Simulation summary

PET-MAD-S 1.6 (machine-learned potential) gives monoclinic Al₂GaInAs₃Sb (P2₁, No. 4) (m/n superlattice, m = 2, n = 2) a volume of 25.7 Å³ per atom.

DFT (PBEsol) predicts that trigonal Sn₂Cu₂CeLa (P3̄m1, No. 164) (m/n superlattice, m = 1, n = 1) has a largest spin moment on one atom of 0.621 μB.

DFT (PBE) gives tetragonal Fe₂TmGe₂ (I4/mmm, No. 139) a net magnetic moment of 0.74 μB per atom.

PBE+D3(BJ) predicts that an ultrathin sheet of GaS (bilayer, 180° twist, S on top of S) has an ionization potential of 6.03 eV.